Calculated properties

formula & symmetry & method & result \\
\hline
zinc aluminum telluride & P-42m & r2SCAN+rVV10 & first-neighbor distance r(Al–Te) 2.64 Å; first-neighbor distance r(Zn–Te) 2.65 Å \\
LaScPt2Ga2 & P-3m1 & r2SCAN & unscreened Drude ħω_p 4.21 eV; lowest principal unscreened plasma frequency 3.96 eV; lowest plasmon excitation energy 13.48 eV; Q$_{LSP}$ (−ε′/ε″) at 633 nm 0.25; absorptance averaged over the solar spectrum in the opaque limit 45 %; T$_{vis}$ of a 10 nm film 41 % \\
Ag$_{4}$PoSe & Amm2 & r2SCAN & lightness (L*) 65; colour parameter a* 0.00; b* (CIELAB color) -3; C* 3 \\
V$_{2}$NiGa & P4/mmm & r2SCAN & volume-normalised absorption cross-section of a small spherical particle in water over 400–700 nm 12 μm²/μm³; volume-normalised absorption cross-section of a small spherical particle in water over 700–1350 nm 5.3 μm²/μm³ \\
ScAu$_{8}$Ga$_{2}$ & C2/m & r2SCAN & n(Ga 4p) per atom summed over filled states 2.3; occupied Ga 4p band center relative to the Fermi level -4.25 eV \\
LiCrGeTe3 & P21/m & r2SCAN+rVV10 & electron effective mass along b 0.54 m₀; electron effective mass at 20° from the c axis 0.90 m₀; electron mass in a direction 20° away from the perpendicular to the b–c plane 5.3 m₀ \\
Ag$_{2}$AlS$_{3}$ & Imm2 & r2SCAN & first-neighbor distance r(Al–S) 2.24 Å; first-neighbor distance r(Ag–S) 2.46 Å \\
SrTiV2O8 & P-3m1 & r2SCAN shifted to the HSE06 gap & direct absorption edge (α = 1 μm⁻¹) 4.12 eV; calculated absorption onset relative to the band gap 0.36 eV; direct absorption edge (α = 10 μm⁻¹) 4.20 eV; direct optical absorption coefficient α at λ = 589 nm 0.00 per μm; photovoltaic efficiency limit of a 0.5 μm film from direct optical transitions 0.0 % \\
Ba3Ag9Ga2 & Immm & r2SCAN & first-neighbor distance r(Ag–Ga) 2.68 Å; distance between nearest silver atoms 2.78 Å; first-neighbor distance r(Ba–Ag) 3.32 Å \\
Zr$_{11}$VO$_{24}$ & Pmm2 & r2SCAN+U & fully spin-polarised energy range at the top of the valence band 1.25 eV; width of the fully spin-polarized energy window above the CBM 0.83 eV \\
CoSb2O6 & P-31m & r2SCAN+U & electron effective mass m* 0.31 m₀ \\
KBaGdWO$_{6}$ & F-43m & r2SCAN & electron effective mass m* 0.62 m₀ \\